monoclinic Cl9 K3 Na1 V2 (C2/m) by r2SCAN+U+rVV10 → V–Cl nearest-neighbor distance 2.36 Å, Na–Cl nearest-neighbor distance 2.62 Å, K–Cl nearest-neighbor distance 3.47 Å
monoclinic In2 K2 Te3 (C2/m) by r2SCAN+rVV10 → closest In–In contact distance 2.77 Å, In–Te nearest-neighbor distance 2.85 Å, K–Te nearest-neighbor distance 3.51 Å
hexagonal Pd1 S6 Ta3 (P6_3/mcm) by DFT (r2SCAN) → Ta–S nearest-neighbor distance 2.47 Å, Pd–S nearest-neighbor distance 2.52 Å
trigonal Bi1 Co1 O6 Os1 (P312) by r2SCAN+U → Co–O nearest-neighbor distance 1.90 Å, Os–O nearest-neighbor distance 1.92 Å, Bi–O nearest-neighbor distance 2.34 Å
tetragonal Br12 In1 Rb4 Sb1 (P4/mmm) by r2SCAN+rVV10 → Sb–Br nearest-neighbor distance 2.57 Å, In–Br nearest-neighbor distance 2.67 Å, Rb–Br nearest-neighbor distance 3.56 Å
TlPaS3 (R-3) by r2SCAN+rVV10 → Pa–S nearest-neighbor distance 2.63 Å, Tl–S nearest-neighbor distance 3.08 Å
tetragonal Ba1 Ca1 Pt1 Sr2 (P4/mmm) by DFT (r2SCAN) → Ca–Pt nearest-neighbor distance 2.90 Å, Sr–Pt nearest-neighbor distance 3.04 Å, Ba–Sr nearest-neighbor distance 4.20 Å
orthorhombic La1 Pd2 Zn10 (Fmmm) by DFT (r2SCAN) → closest Zn–Zn contact distance 2.59 Å, Pd–Zn nearest-neighbor distance 2.60 Å, La–Zn nearest-neighbor distance 3.15 Å